Simulation summary

Calculations on an extra oxygen atom in an interstitial position near the SiO₂/SiC(112̄0) boundary (4H polytype) (in a-SiO₂, 1.7 Å from interface 1, nearest neighbours 1 O + 1 Si (q = 0) and 2 Si (q = -2)) with HSE06 (remark: one site in one model; shallow levels aren't counted; its rebonding leaves an atom further out short of a bond; its depth differs with its charge) yield a stable charge with the Fermi level at the VBM of 4H-SiC of 0.00 e and a stable charge with the Fermi level at the CBM of 4H-SiC of -2 e.